SrNi$_2$Ag$_3$ (P6/mmm, no. 191), -0.5% biaxial strain parallel to (0001) | r²SCAN (remark: doubtful) | density of states within about 0.2 eV of the Fermi level 0.490 states/eV per atom
Nb$_3$CN$_2$ (P$\bar{3}$m1, no. 164), +2.4% (0001) biaxial strain, out-of-plane dimension fixed | PBE | density of states within about 0.2 eV of the Fermi level 0.494 states/eV per atom
ZrSnSe$_4$, sheet | PBE | density of states within about 0.2 eV of the Fermi level 0.205 states/eV per atom
NiAgSi$_4$ (P4/mmm, no. 123), -2% biaxial strain parallel to (001) | PBEsol | density of states within about 0.2 eV of the Fermi level 0.386 states/eV per atom | energy relative to the unstrained cell 4.258 meV/atom | mean in-plane stress, positive in tension -1.831 GPa
Ge$_2$Ga$_2$Se$_5$ (P$\bar{3}$m1, no. 164) | LDA | density of states within about 0.2 eV of the Fermi level 0.216 states/eV per atom | elastic constant C11 88.69 GPa | elastic constant C12 55.57 GPa | elastic constant C13 30.19 GPa | elastic constant C33 57.86 GPa | elastic constant C44 5.98 GPa
MgCuAsBr (P4/mmm, no. 123) | PW91+SOC | density of states within about 0.2 eV of the Fermi level 0.597 states/eV per atom | mean Fermi velocity 4.341 10⁵ m/s
Ti$_4$AlC$_2$As (P$\bar{6}$m2, no. 187), uniaxially strained by +3% along [1$\bar{1}$00], zero transverse strain | r²SCAN | density of states within about 0.2 eV of the Fermi level 0.515 states/eV per atom | energy relative to the unstrained cell 8.815 meV/atom | uniaxial stress, positive in tension 7.272 GPa
WPtS$_2$Te$_2$ (P$\bar{6}$m2, no. 187) | LDA | density of states within about 0.2 eV of the Fermi level 0.553 states/eV per atom
Mo6PtAl (Pm-3), +3% uniaxial strain along [110] | LDA | density of states within about 0.2 eV of the Fermi level 0.551 states/eV per atom
TiMoS$_4$ (P$\bar{6}$m2, no. 187), +3% (0001) biaxial strain, out-of-plane dimension fixed | LDA (remark: doubtful) | density of states within about 0.2 eV of the Fermi level 0.284 states/eV per atom
Hf$_4$ZrC$_5$ (I4/mmm, no. 139), +1.5% (001) biaxial strain, out-of-plane dimension fixed | LDA (VWN) | density of states within about 0.2 eV of the Fermi level 0.141 states/eV per atom
HfV$_2$TiSi$_4$ (R3m, no. 160), constrained to the HfTa$_2$TiSi$_4$ lattice | rSCAN | density of states within about 0.2 eV of the Fermi level 0.733 states/eV per atom
Pd$_5$InAs (P4/mmm, no. 123), +2% biaxial strain parallel to (001) | PBE | density of states within about 0.2 eV of the Fermi level 0.211 states/eV per atom | energy relative to the unstrained cell 8.421 meV/atom | mean in-plane stress, positive in tension 3.874 GPa
HfZr$_4$C$_2$N$_3$ (Cm, no. 8), -2.4% biaxial strain parallel to (001) | PBE | density of states within about 0.2 eV of the Fermi level 0.243 states/eV per atom | energy relative to the unstrained cell 25.25 meV/atom | mean in-plane stress, positive in tension -14.10 GPa
CuScO$_2$ (P4/mmm, no. 123) | PBE+D3(BJ) | density of states within about 0.2 eV of the Fermi level 0.303 states/eV per atom | mean Fermi velocity 5.169 10⁵ m/s
Ta2TiSi6 (C222) | PBE | density of states within about 0.2 eV of the Fermi level 0.245 states/eV per atom
MoVC$_2$ (Pmma, no. 51), +1% biaxial strain parallel to (010) | vdW-DF-cx | density of states within about 0.2 eV of the Fermi level 0.613 states/eV per atom
WVS2Se2 (P3m1), +2% biaxial strain in the (0001) plane, other dimensions held | PBE+rVV10L | density of states within about 0.2 eV of the Fermi level 0.255 states/eV per atom | spin polarisation near the Fermi level -54.92 % | largest spin moment on one atom 0.792 μB
In$_2$Se (I4/mmm, no. 139), constrained to the Ag$_2$Se lattice | PBE (remark: doubtful) | density of states within about 0.2 eV of the Fermi level 0.398 states/eV per atom | mean Fermi velocity 6.281 10⁵ m/s
TaNbTe$_4$ (P$\bar{6}$m2, no. 187) | optB88-vdW | density of states within about 0.2 eV of the Fermi level 0.977 states/eV per atom
Nb$_3$ZrN$_4$ (C2/m, no. 12) | r²SCAN | density of states within about 0.2 eV of the Fermi level 0.304 states/eV per atom
TaNb3N4 (Pmmm) | rSCAN | density of states within about 0.2 eV of the Fermi level 0.417 states/eV per atom
Cr$_3$Fe$_3$Ni$_2$C$_2$ (P$\bar{4}$m2, no. 115), ε_[110] = +0.8%, uniaxial | PBEsol (remark: doubtful) | density of states within about 0.2 eV of the Fermi level 1.069 states/eV per atom | spin polarisation near the Fermi level -20.32 % | largest spin moment on one atom 1.677 μB | energy relative to the unstrained cell 0.499 meV/atom | uniaxial stress, positive in tension 2.175 GPa
Nb6SiAs (Pm-3) | revPBE | density of states within about 0.2 eV of the Fermi level 0.975 states/eV per atom
V2WCN2 (Pm, #6) | PBEsol | density of states within about 0.2 eV of the Fermi level 0.297 states/eV per atom
NiAs-type MoN (P6$_3$/mmc, no. 194), ε_[0001] = -1.5%, uniaxial | LAK | density of states within about 0.2 eV of the Fermi level 0.451 states/eV per atom | mean Fermi velocity 7.193 10⁵ m/s
Sr$_2$RhO$_4$ (I4/mmm, no. 139) | LDA+U | density of states within about 0.2 eV of the Fermi level 0.627 states/eV per atom | spin polarisation near the Fermi level -6.97 % | largest spin moment on one atom 0.219 μB
BaFe2P2I2 (Immm), +1% uniaxial strain along [100], other dimensions held | PBEsol (remark: doubtful) | density of states within about 0.2 eV of the Fermi level 0.384 states/eV per atom | spin polarisation near the Fermi level 0.56 %
FeAlNSb (P3m1) | PW91 | density of states within about 0.2 eV of the Fermi level 0.563 states/eV per atom | mean Fermi velocity 5.032 10⁵ m/s
RuCoNi2 (Cc), +2.4% uniaxial strain along [100] | LDA | density of states within about 0.2 eV of the Fermi level 1.589 states/eV per atom | spin polarisation near the Fermi level -28.21 % | largest spin moment on one atom 1.470 μB
BaFe$_2$P$_2$ (I4/mmm, no. 139) | PBEsol | density of states within about 0.2 eV of the Fermi level 0.502 states/eV per atom | Drude plasma energy (mean over directions) 3.008 eV | Drude plasma energy (in the basal plane) 3.257 eV | Drude plasma energy (along c) 2.437 eV | resistivity times mean free path, ρλ (mean over directions) 19.50 10⁻¹⁶ Ω m² | resistivity times mean free path, ρλ (in the basal plane) 17.03 10⁻¹⁶ Ω m²
CuAl$_3$ (P6$_3$/mmc, no. 194), constrained to the IrAl$_3$ lattice | PBEsol | density of states within about 0.2 eV of the Fermi level 0.427 states/eV per atom